MgZn2-type YbMg₂ (at the lattice parameters of CaMg₂) was studied in DFT-r2SCAN, where its density of states within about 0.4 eV of the Fermi level equals 0.617 states/eV per atom.

cubic CaHgBi (space group F4̄3m) (at the lattice parameters of CaAuBi) was studied in DFT-PBEsol, where its mean distance to the nearest neighbour equals 2.968 Å and its mean distance from the Hg site to its 8 nearest neighbours equals 2.968 Å.